Simulation summary

formula & method & remark & result \\
\hline
R3̄m bismuth selenide (0001)/I4₁/amd terbium vanadate (100) heterojunction & r2SCAN+rVV10 with HSE06 band edges & 4f levels left out & VBO (Bi₂Se₃ − TbVO₄) 2.65 eV; CBO (Bi₂Se₃ − TbVO₄) -1.58 eV \\
P3221 SiO2(01-11) on Fm-3m BaF2(110) & r2SCAN+rVV10 with HSE06 band edges & - & VBO (SiO₂ − BaF₂) 0.848 eV; CBO (SiO₂ − BaF₂) -0.123 eV \\
Fm-3m Xe(100) on R-3m CuGaO2(01-12) & r2SCAN+rVV10 with HSE06 band edges & - & VBO (Xe − CuGaO₂) -2.36 eV; CBO (Xe − CuGaO₂) 2.17 eV \\
Fm3̄m lanthanum nitride (100)/R3̄c alumina(112̄3) heterojunction & r2SCAN+rVV10 with HSE06 band edges & - & VBO (LaN − Al₂O₃) 3.69 eV; CBO (LaN − Al₂O₃) -3.87 eV \\
P6₃/mmc indium monoselenide (0001)/P4/nmm strontium hydride chloride (001) heterojunction & r2SCAN+rVV10 with HSE06 band edges & - & VBO (InSe − SrHCl) 1.07 eV; CBO (InSe − SrHCl) -2.85 eV \\
F-43m AlAs(110) on I-42d AgAlTe2(101) & r2SCAN+rVV10 with HSE06 band edges & - & VBO (AlAs − AgAlTe₂) -0.0356 eV; CBO (AlAs − AgAlTe₂) -0.0178 eV \\
C2/c CaGa4O7(20-1) on P-3m1 TiS2(0001) & r2SCAN+rVV10 with HSE06 band edges & - & VBO (CaGa₄O₇ − TiS₂) -0.658 eV; CBO (CaGa₄O₇ − TiS₂) 3.21 eV \\
Fm3̄m calcium oxide (100)/Fm3̄m barium oxide (100) heterojunction & r2SCAN+rVV10 with HSE06 band edges & - & VBO (CaO − BaO) -1.13 eV; CBO (CaO − BaO) 0.954 eV \\
P6₃mc gallium nitride (112̄0)/Fm3̄m potassium fluoride (100) heterojunction & r2SCAN+rVV10 with HSE06 band edges & - & VBO (GaN − KF) 4.36 eV; CBO (GaN − KF) -0.844 eV \\
Fm3̄m barium selenide (100)/R3̄c lanthanum aluminate (011̄2) heterojunction & r2SCAN+rVV10 with HSE06 band edges & - & VBO (BaSe − LaAlO₃) 0.939 eV; CBO (BaSe − LaAlO₃) -1.64 eV \\
I4/mmm BaO2(110) on P-3m1 Ag2BaS2(10-11), fit 2 & r2SCAN+rVV10 with HSE06 band edges & - & VBO (BaO₂ − Ag₂BaS₂) -0.912 eV; CBO (BaO₂ − Ag₂BaS₂) 0.958 eV \\
P21/c ZrO2(11-1) on P2/c ZnWO4(111) & r2SCAN+rVV10 with HSE06 band edges & - & VBO (ZrO₂ − ZnWO₄) 0.144 eV; CBO (ZrO₂ − ZnWO₄) 0.998 eV \\